DFT results

According to r2SCAN+D3(BJ), a freestanding sheet of ordered Hf0.8Zr0.2Se2 in C2/m, no. 12 (1L nanosheet) (remark: doubtful) has an electron effective mass m* of 0.38 m0.
According to revPBE+D3(BJ), Ge2SnSiO8 in P1 (remark: doubtful: it includes the strain energy of another functional's geometry) has a formation enthalpy of -1.75 eV atom⁻¹.